InGaZnO4 (amorphous, quench rate = 270 K/ps), O atom (neighbours Ga at 1.98 Å (which has 5 O), In at 2.07 Å (4 O), In at 2.08 Å (5 O); 3.18 Å from the defect) at an O vacancy (charge +2; the missing O was bonded to 2 In, 1 Ga and 1 Zn; nearest metals In at 2.3 Å, Zn at 2.5 Å, In at 3.0 Å, Ga at 3.3 Å and Ga at 3.4 Å); r²SCAN (remark: such values missed their lab check; a learned potential made the glass; includes a lasting rearrangement of the glass); ¹⁷O quadrupole coupling constant (C_Q) 5.45 MHz; asymmetry parameter η of the electric field gradient tensor 0.36